Calculated properties

Calculations on rhombohedral ScBN2 (R3m, no. 160) with LDA yield a mean electron mass of 1.46 electron masses.
With PET-OMat-S (machine-learned potential), we obtain for orthorhombic ordered MoSn1.5Si0.5 (Fmm2, no. 42) a lowest optical phonon at the zone centre (negative if imaginary) of 107.2 cm⁻¹.
With PBEsol, we obtain for orthorhombic ScZr4Cd (Cmmm, no. 65) a bulk modulus of 85 GPa.
With PET-MAD-S 1.6 (machine-learned potential), we obtain for hexagonal Hf2PdN (P63/mmc, no. 194) (remark: without LO-TO splitting) a top optical phonon of 498 cm⁻¹.